DFT results

- Cu2AlO2 [P-3m1], (01-11) surface: DFT (r2SCAN) surface energy γ 0.90 J m-2
- As4C12F31IN12 [P1], (012)-oriented surface: r²SCAN+rVV10 surface energy γ 0.10 J m-2
- CsGa5Se12Zn4 [P1], (1-10)-oriented surface: r²SCAN+rVV10 surface energy γ 0.59 J m-2
- high-pressure orthorhombic tungsten dioxide, (111)-oriented surface: DFT (r2SCAN) surface energy γ 1.46 J m-2
- CuF32Pa4Tl11 [Cm], (010)-oriented surface: DFT (r2SCAN) surface energy γ 0.38 J m-2
- CdMgSb2Sr3Te2 [P3m1], (01-11)-oriented surface: r²SCAN+rVV10 surface energy γ 0.58 J m-2
- Pb2MoO5 (dilead molybdate) [C2/m], (11-1)-oriented surface: DFT (r2SCAN) surface energy γ 0.25 J m-2
- Ag2Hg2SbZr15 [R-3c], (01-12)-oriented surface: r²SCAN+rVV10 surface energy γ 1.97 J m-2
- calcite calcium carbonate [R-3c], (10-14)-oriented surface: DFT (r2SCAN) surface energy γ 0.53 J m-2; vs experiment: surface energy 0.23 J/m² (calcite, single crystal, (10-14) face, cleavage)
- I6Ni2Sn [R3m], (10-11)-oriented surface: r²SCAN+rVV10 surface energy γ 0.25 J m-2
- Al5As9Ga3Ge6Si [Cm], (33-1)-oriented surface: DFT (r2SCAN) surface energy γ 0.78 J m-2
- Sr11As6O2 [P-4m2], (100) surface: DFT (r2SCAN) (remark: may be polar) surface energy γ 0.75 J m-2
- Mg10Sb2Te7 [R-3m], (10-17)-oriented surface: r²SCAN+rVV10 surface energy γ 0.56 J m-2
- antiperovskite Ca3OPb [Pm-3m], (211)-oriented surface: DFT (r2SCAN) surface energy γ 0.94 J m-2
- F2HgMgP2Sr2 [P-4m2], (103)-oriented surface: r²SCAN+rVV10 surface energy γ 0.88 J m-2
- TaNiPt [I4mm], (112) surface, no spin: DFT (r2SCAN) surface energy γ 2.44 J m-2
- IrLa31O48 [R-3], (11-20)-oriented surface: DFT (r2SCAN) surface energy γ 0.91 J m-2
- Pd [Fm-3m], (111) surface: DFT (r2SCAN) surface energy γ 1.55 J m-2; vs experiment: Pd (fcc, Fm-3m): mean surface energy 2.1 J/m²
- Ge2Ir4PbSi2Sr [P4/mmm], (001)-oriented surface: DFT (r2SCAN) surface energy γ 0.33 J m-2
- Pd3Rh5Sn2 [R-3m], (0001)-oriented surface: DFT (r2SCAN) surface energy γ 1.16 J m-2
- HgScInSnS6 [P2/c], (010) surface: r²SCAN+rVV10 surface energy γ 0.48 J m-2
- FeB-type manganese monoboride, (102)-oriented surface: DFT (r2SCAN) surface energy γ 2.91 J m-2
- Al2Ir3Li2Ru3Sn3Ta5 [Imm2], (100)-oriented surface: DFT (r2SCAN) surface energy γ 2.24 J m-2
- Ga16NiO40Sn7 [Pmm2], (010)-oriented surface, no spin: DFT (PBEsol) surface energy γ 0.90 J m-2
- Bi2K6O [R-3], (10-11)-oriented surface: r²SCAN+rVV10 surface energy γ 0.30 J m-2
- C8CsTe [C2/m], (001)-oriented surface: r²SCAN+rVV10 surface energy γ 0.10 J m-2
- RbRhS2 [R-3m], (10-17)-oriented surface: r²SCAN+rVV10 surface energy γ 0.68 J m-2
- Pd5TeTi [P4/mmm], (001)-oriented surface: DFT (r2SCAN) surface energy γ 0.21 J m-2
- BiLaO2Se [I4_1/amd], (105)-oriented surface: DFT (r2SCAN) surface energy γ 0.72 J m-2
- CaO6PdSn2 [Cmmm], (021)-oriented surface: r²SCAN+rVV10 surface energy γ 1.22 J m-2
- As4C6Zr9 [C2/m], (11-1)-oriented surface: DFT (r2SCAN) surface energy γ 1.39 J m-2
- BaNaPd [Pnma], (102)-oriented surface: DFT (r2SCAN) surface energy γ 0.43 J m-2